Calculated properties

In1 Pd2 Zn1 [Fm-3m] by RPA@r2SCAN (remark: doubtful: it includes the strain energy of another functional's geometry) -> enthalpy of formation -0.6 eV atom⁻¹